Computed values

MVS gives a (10$\bar{1}$0)-oriented film of Ni$_{2}$InGa$_{2}$ (thickness ≈ 11 Å, indices referred to the ordered cell, Pb substituted for the outermost Ga) a D(E) averaged from about 0.2 eV below to about 0.2 eV above E$_{F}$ of 0.515 states/eV per atom.

HSE06 hybrid DFT gives the TaMoB (001) surface (space group Cmcm) (4.7 Å thick film) a D(E) averaged from about 0.2 eV below to about 0.2 eV above E$_{F}$ of 0.348 states/eV per atom.

r2SCAN meta-GGA gives ordered LaSe$_{0.5}$S$_{0.5}$Te$_{2}$ (space group Amm2) a D(E) averaged from about 0.2 eV below to about 0.2 eV above E$_{F}$ of 0.155 states/eV per atom.

r2SCAN meta-GGA predicts that a neutral vanadium antisite on the palladium site in VPt$_{6}$Pd (space group P4/mmm) (32 atoms/cell) (remark: doubtful: the cells may be in different spin or electronic states, so their differences needn't come from the stated change) has a D(E) averaged from about 0.4 eV below to about 0.4 eV above E$_{F}$ of 0.988 states/eV per atom.

MS0 predicts that Ti$_{4}$MoRh$_{11}$ (space group Amm2) (near configuration) (remark: doubtful: it includes the strain energy of another functional's geometry) has an energy change ΔE on forming the pair from isolated defects of 0.106 eV.

r2SCAN meta-GGA gives ZrNb$_{4}$VIr$_{2}$ (space group P$\bar{4}$m2) a calculated density of 11.02 g/cc, a mean nearest-neighbor separation of 2.630 Å, an a of 5.141 Å, a cell parameter along the c axis of 5.119 Å, a Nb–neighbour distance averaged over the 14 closest atoms of 2.983 Å and a V–neighbour distance averaged over the 14 closest atoms of 2.978 Å.

r²SCAN+SOC predicts that a neutral vacancy on the rhodium sublattice (VRh) (4-fold site) in AgRh$_{5}$Se$_{8}$ (space group I$\bar{4}$m2) (relative to the pure elements, supercell of 28 atoms) has a formation energy E$_{f}$ of 0.55 eV.

r²SCAN+SOC gives HfIrIn (space group P-62m) a D(E) averaged from about 0.4 eV below to about 0.4 eV above E$_{F}$ of 0.344 states/eV per atom.

r2SCAN meta-GGA predicts that a neutral vacancy on the gallium sublattice (VGa) in CaAu$_{2}$GaAl (space group P4/nmm) (30 atoms/cell) has an avg. 1NN radial relaxation around the defect (+ outward, − inward) of -0.123 Å and a greatest distance moved by any host atom of 0.174 Å.

r2SCAN meta-GGA gives MoGaO$_{3}$ (space group C2/c) (remark: not the ground state) a volume per atom of 12.9 A^3/atom.

DFT (PBEsol) predicts that the neutral carbon self-interstitial ($\mathrm{C_{i}}$) in CeCr$_{2}$CSi$_{2}$ (space group P4/mmm) (relative to the pure elements, supercell of 24 atoms) has a formation energy E$_{f}$ of 2.70 eV.

DFT-LDA gives Mg$_{7}$YZn$_{5}$ (space group C2) a D(E) averaged from about 0.4 eV below to about 0.4 eV above E$_{F}$ of 0.334 states/eV per atom.

r2SCAN meta-GGA predicts that the (101) SrRbCl2Br surface (space group P4/mbm) (9.4 Å thin film) has an ionization potential (IP) of 6.82 eV.

r2SCAN meta-GGA predicts that Mg$_{3}$In$_{2}$SnO$_{8}$ (space group Cm) has a computed largest gap near E$_{F}$ of 2.032 eV and a computed highest occupied to lowest unoccupied eigenvalue gap of 2.032 eV.

SOGGA predicts that a neutral antimony antisite on the indium site (SbIn) (next to 1 Sb and 5 Se) in In$_{3}$SbSe$_{2}$ (space group I4/mmm) (30 atoms/cell) has a D(E) averaged from about 0.4 eV below to about 0.4 eV above E$_{F}$ of 0.330 states/eV per atom.

HSE06 hybrid DFT gives the BaY$_{3}$Ru (10$\bar{1}$0) surface (space group P6$_{3}$/mmc) (6.7 Å thick film) (remark: doubtful: it includes the strain energy of another functional's geometry) a γ$_{surf}$ of 0.54 J m⁻².